PbAmF7 [P2_1] by r²SCAN -> conduction-band effective mass 0.98 m0
MgAm2VO6 [C2/m] by r²SCAN+U -> conduction-band effective mass 4.60 m0